First-principles data

transition-state theory on r2SCAN+rVV10 gives the reaction Si-O + H2S → Si-SH + H-O of one molecule with one Si-O bond in phosphorus-doped oxide (PSG) with 1 P per 8 Si (Si32P4O74 cell) (one bond selected for low E_TS, r = 1.63 Å, CN(attacked Si) = 4 O, CN(leaving O) = 2 Si, θ(Si–O–Si) = 127°) (remark: not checked against measurements; the glass is a bond-switching model; may be several orders of magnitude too high; no tunnelling or back reaction) a log10 of the rate constant in s⁻¹ (once the molecule is beside the bond, 25 °C) of -9.8 and a log10 of the rate per bond in s⁻¹ (in equilibrium with the gas at 1 bar, 25 °C) of -12.4. RPBE predicts that the Cu monomer on Al(111) with a quarter of the first-layer atoms replaced by Pd (remark: the same calculation in r2SCAN+rVV10 missed its lab check on metal adatoms; a lower site may have been missed; the adatom is metastable, as it's lower once it enters or rearranges the surface; the adatom is partly embedded, or the surface buckles under it; probably depends on the cell's size; the added element's arrangement is assumed) has an adsorption energy from the free atom (negative if bound) of -2.624 eV. RPBE//rev-vdW-DF2 predicts that the reaction ZrCp2Cl2* + AlCl3* → ZrCp2Cl* + AlCl4* on Al-terminated D023-ZrAl3(110) (remark: this method puts whole depositions too far uphill) has a reaction energy (each species adsorbed separately) of 0.28 eV. HSE06 predicts that F on O's site next to Sr on La's site in hexagonal La2O3 in P-3m1 (charge +1, spin 1/2, on the O site with 6 La at a mean 2.73 Å, about C1 symmetry, nucleus: O with 4 La at 2.36 to 2.52 Å, 2.98 Å from the atom with the most spin) (remark: a lower, rearranged state exists) has a net p spin on the atom (in its PAW sphere) of 0.045 electrons. PBEsol ΔSCF on r2SCAN+rVV10 geometries predicts that a C atom (bonded to N and Al of the surface) of reacted CF2 (split into C (on Al and N) and 2 × F (on Al)) on AlN(0001), with three F for every four top Al atoms (coverage 1.00 per nm²) (remark: its lab check passed, but had no case like this; the slab has an unscreened polarization field; the slab's own field lowers the top's lines by roughly 0.55 eV against the substrate's; other products may be lower; less sure, as electrons probably drifted into a level that the hole pulls down) has a core-level C 1s binding energy (from the vacuum level of the adsorbate-free surface, calibrated to one measured line) of 292.80 eV. HSE06 ΔSCF on r2SCAN+rVV10 geometries gives a C atom (in a molecule with no bond to the surface; bonded to H and 2 N; C-N 1.32 to 1.34 Å) of intact adsorbed 1,2,4-triazole on α-cristobalite SiO2(101) with 2.4 OSiMe3 and 2.4 OH per nm² (coverage 0.61 per nm²) (remark: not checked against measurements; one of several forms of this termination) a core-level C 1s binding-energy shift (relative to C bonded to H and 2 N in gaseous triazole, 1.32 and 1.34 Å from its heavy neighbours) of -1.06 eV. rev-vdW-DF2 predicts that the band of the in-plane vibration of H bonded to three Ir (the lower in wavenumber of 2 such; one mode per cell) at the reacting site before the step SiH3* → SiH2* + H* (earlier: SiH4 dissociates at its bond to H) on clean Ir(111) surface (A_cell = 1.0 nm²) (remark: not checked against measurements; one H had left the Si atom beforehand, which the equation doesn't show) has an infrared intensity (per cell, field normal to the surface) of 2.1 km/mol. r2SCAN+rVV10 gives a free-standing (0001) film of 7 cation layers cut from α (corundum, R-3c) Al2O3 (indexed on a 4.8 × 4.8 × 13.0 Å cell, 2×2 cell, bare, doped with 2 Mg for Al and 1 O vacancy per 78 Å² cell, dopants in the second cation layer) (remark: not checked against measurements; the k-mesh can miss a band edge) an ionisation energy (face near the dopants) of 6.54 eV, an ionisation energy (far face) of 6.65 eV, an electron affinity (face near the dopants) of 2.10 eV, an electron affinity (far face) of 2.22 eV and a calculated band gap (counting any surface states) of 4.43 eV. transition-state theory on RPBE with r2SCAN+rVV10's prefactor gives a single ruthenium adatom on platinum (111) subjected to 3% in-plane biaxial compression (remark: not checked against measurements; only a scale, as the barrier is under 3 kT) a rate per path of hopping in the easiest direction (400 °C) of 1.8e+11 s⁻¹. r2SCAN with HSE06 band edges gives an interstitial gold atom in cubic SrTiO3 (remark: a lower state may be missing; spin-orbit coupling matters here, and is left out; less sure for a partly filled d or f shell; the host's gap is unsure) a transition level above valence band (+3/+1) of 2.00 eV and a transition level below conduction band (+3/+1) of 1.33 eV. HSE06 predicts that the calcium–hafnium complex (Ca_Al–Hf_Al) in alpha-Al2O3 (charge +2, spin 1, about C1 symmetry, nucleus: Hf with 6 O at 2.00 to 2.08 Å, part of the defect, 5.36 Å from the atom with the most spin) (remark: the isotropic part lacks core polarization) has a principal ¹⁷⁷Hf hyperfine value (smallest in size) of -0.14 MHz, a principal ¹⁷⁷Hf hyperfine value (middle in size) of -0.19 MHz and a principal ¹⁷⁷Hf hyperfine value (largest in size) of -0.21 MHz. rev-vdW-DF2//r2SCAN+rVV10 predicts that the reaction I(g) → I(surface) on clean Ru(10-10) surface after uptake of 1.1 I atoms/nm² (A = 0.92 nm² per surface cell) (remark: r2SCAN+rVV10 missed its lab check; r2SCAN+rVV10's magnetism here may be an artefact) has a mean reaction energy (from zero up to this coverage) of -3.52 eV. B3LYP-D4/C-PCM with no outer waters predicts that the aqueous species Sb(C6H4O2)(OH)4⁻ (octahedral, singlet, ligand bound by 2 phenolic O; ligand, in any protonation state: catecholate) has a O-H bond length of the most positive H of 0.971 Å, a zero-point energy of 366.1 kJ/mol and a coordination number of Sb of 6. HSE06+D3(BJ)//r2SCAN+rVV10 gives a 2-atom Mg cluster on 4H-SiC(0001), with one H on each top Si atom (lowest form found, unreacted with the surface) (remark: the same calculation in r2SCAN+rVV10 missed its lab check) a binding energy per atom against isolated adatoms (positive if bound) of 0.11 eV, an energy to detach one atom as an isolated adatom of 0.21 eV and a binding energy per atom against free atoms (positive if bound) of 0.37 eV. r2SCAN+rVV10 gives the ligand transfer F* + Al(CH3)3 → CH3* + AlF(CH3)2, which hands CH3 to a top Hf atom (originally bonded to 6 F; already with 2 CH3 in place of as many F) on HfF4(100) (A = 1.52 nm² per surface cell) (remark: the ligand ends on another atom; the product has a lower form) a C-Hf distance in the product between the atoms that were meant to bond of 3.90 Å. PBEsol ΔSCF on HSE06 geometries predicts that an O atom (bonded to 1 H at 0.99 Å, 1 Ga at 1.91 Å and 1 Zn at 1.98 Å; bonded to the added H; 1.5 Å into the amorphous InGaZnO4 from the interface) at Fe on Ga's site with added H (charge +1; spin moment 5 μB; 1.6 Å into the amorphous InGaZnO4 from the interface) in a stack of non-crystalline Al2O3 layer over a non-crystalline InGaZnO4 underlayer (remark: atoms' shifts narrowly missed their lab check; one small model of the interface; the mean of any spin-split line) has a core-level O 1s binding-energy shift (relative to the same atom without the defect) of 2.22 eV.